Simulation summary

Crystal & Space group & System & Theory & Remark & Result \\
\hline
Ge$_3$C & P3m1 & biaxial ε$_∥$ = -0.8%, (10$\bar{1}$0) plane & GFN1-xTB (tight binding) & - & density of states within about 0.2 eV of the Fermi level 0.136 states/eV per atom; energy relative to the unstrained cell 1.047 meV/atom; mean in-plane stress, positive in tension -1.103 GPa \\
Hf$_2$GaC & R$\bar{3}$m & -1.5% uniaxial strain parallel to [11$\bar{2}$0] & r²SCAN & - & lattice constant c 20.85 Å; density 11.39 g/cm³; mean distance to the nearest neighbour 2.419 Å; shortest distance from Hf to its first shell of neighbours 2.255 Å; longest distance from Hf to its first shell of neighbours 2.275 Å; mean transverse strain 0.337 % \\
GaSeCl & P2$_1$/m & - & r2SCAN+D3(BJ) & - & energy of formation -1.00 eV/atom \\
Pt$_4$Cu & I4/mmm & - & r²SCAN & - & calculated band gap 0.00 eV \\
CsRb$_2$MgBr$_5$ & Immm & biaxial ε$_∥$ = +1.5%, (100) plane & HSE & - & calculated band gap 4.94 eV \\
YSeF (yttrium fluoroselenide) & P6$_3$mc & in the unit cell of BiSeF & r²SCAN & without LO-TO splitting & top optical phonon 290 cm-1 \\
W$_2$MoPd & P4/mmm & - & vdW-DF2 & - & energy of formation 0.26 eV/atom \\
BaCaNiSbO$_6$ & F$\bar{4}$3m & - & HSE12 & - & volume 12.0 Å³/atom \\